Computed values

[r2SCAN+rVV10] Si2H6 adsorbed on Si(100)-(2×1), with one Cl on each dimer atom, coverage 0.85 per nm², intact (remark: at best metastable, as a reacted form is lower in r2SCAN+rVV10): adsorbate-induced shift of the vacuum level = 0.05 eV
[r2SCAN+rVV10] Si₂H₆ on amorphous Al₂O₃ with fluorine at 7.2 per nm², coverage 0.90 × 10¹⁴ cm⁻², molecular state (remark: one small patch, and a learned potential made the glass; the surface is metastable, as it has a lower form): adsorbate-induced shift of the vacuum level = -0.58 eV
[r2SCAN+rVV10] O₂/H/Si₀.₅Ge₀.₅(100)-(2×1) with 1 ML H, i.e. one H per surface dimer atom, coverage 0.82 × 10¹⁴ cm⁻², molecular state (remark: one random arrangement of the alloy; at best metastable, as a reacted form is lower in r2SCAN+rVV10; a bond of the surface opens): adsorbate-induced shift of the vacuum level = 0.25 eV, absolute Hirshfeld spin moment of the adsorbate = 0.01 Bohr magnetons